First-principles data

- InGaZnO4 in a low-density amorphous state at 5.53 g/cm³, O atom (bonded to 1 In and 2 Ga at 1.84 to 2.26 Å), defect-free, quenched sample 1: r²SCAN with semicore states (remark: such values missed their lab check; a learned potential made the glass) ¹⁷O NMR quadrupolar coupling parameter C_Q 4.99 MHz